Computed values

We ran r²SCAN on Ta$_{4}$Co$_{7}$Rh in P-1 and found that its polycrystalline P-wave velocity is 5.429 km/s, its polycrystalline transverse sound velocity is 2.779 km/s and its Θ$_{D}$ (elastic) is 396.1 K.
When ordered Al$_{0.75}$Ga$_{0.25}$O in P1 (+2.4% strain along [001], no Poisson relaxation) is calculated with GW (G₀W₀@HSE06), the theoretical lowest direct band-gap energy E$_{dir}$ is 4.708 eV.
We ran WC on Nb3Ru4Cu in I4/mmm and found that its D(E) averaged from about 0.2 eV below to about 0.2 eV above E$_{F}$ is 0.361 states/eV per atom.
We ran r²SCAN on PbAg$_{2}$SiSTe$_{3}$ in Cm and found that its average volume per atom is 29.7 Å3/atom.
When Sc$_{3}$BiSbTe in C2/c is calculated with r²SCAN, the average bond length from Sb to its 6 closest atoms is 2.926 Å and the average bond length from Bi to its 6 closest atoms is 2.975 Å.
When BeCdZn2Se4 in R3m is calculated with MACE-MPA-0 (machine-learned potential), the C44 is 17.76 GPa, the Poisson's ratio from the Hill-averaged bulk and shear moduli is 0.325, the polycrystalline P-wave velocity is 4.155 km/s, the polycrystalline transverse sound velocity is 2.117 km/s and the Θ$_{D}$ (elastic) is 246.3 K.
When 1T-ZrTe$_{2}$ in P-3m1 is calculated with LDA (VWN), the D(E) averaged from about 0.2 eV below to about 0.2 eV above E$_{F}$ is 0.324 states/eV per atom and the mean Fermi velocity ⟨v$_{F}$⟩ is 4.391 10⁵ m/s.
We ran rev-vdW-DF2 on B2 VRu (biaxially strained by -1.5% in the (110) plane) and found that its D(E) averaged from about 0.2 eV below to about 0.2 eV above E$_{F}$ is 1.630 states/eV per atom, its mean Fermi velocity ⟨v$_{F}$⟩ is 2.990 10⁵ m/s, its strain energy is 7.292 meV per atom and its average of the two in-plane principal stresses (tension taken as positive) is -5.773 GPa.
When TlCoF$_{6}$ in R-3 is calculated with PBEsol, the lowest Γ-point phonon frequency excluding acoustic modes (imaginary reported as negative) is 109.1 cm-1.
When MgAl$_{2}$HfO$_{6}$ in R3 is calculated with PBEsol (remark: doubtful), the harmonic mean of the directional hole effective masses is 1.093 m0.
When ScAgZnAl in F-43m (+3% biaxial strain in the (001) plane) is calculated with OFR2, the average volume per atom is 17.0 Å3/atom.
When FrTlIBr in P2/m is calculated with r²SCAN, the average bond length from Br to its 6 closest atoms is 3.653 Å and the average bond length from I to its 6 closest atoms is 3.656 Å.
We ran r²SCAN on MnFe$_{2}$ in Cmcm (biaxially strained by -2.4% in the (100) plane) and found that its D(E) averaged from about 0.2 eV below to about 0.2 eV above E$_{F}$ is 1.036 states/eV per atom, its strain energy is 23.13 meV per atom and its average of the two in-plane principal stresses (tension taken as positive) is -16.29 GPa.
When KScS$_{2}$ in P-3m1 is calculated with HSE06, the theoretical lowest direct band-gap energy E$_{dir}$ is 3.419 eV, the harmonic mean of the directional hole effective masses is 0.496 m0, the G$_{H}$ is 31.07 GPa, the E$_{VRH}$ is 77.66 GPa, the C11 is 102.6 GPa and the C12 is 32.73 GPa.
When RbSr$_{2}$TaO$_{5}$ in Immm (in the RbBa$_{2}$TaO$_{5}$ lattice) is calculated with r²SCAN, the mean distance to the closest neighbouring atom is 2.297 Å and the average distance from the Sr site to its 7 nearest neighbors is 2.681 Å.
When InGa$_{2}$B$_{2}$As$_{5}$ in Imm2 is calculated with LDA, the theoretical electronic band gap is 0.43 eV.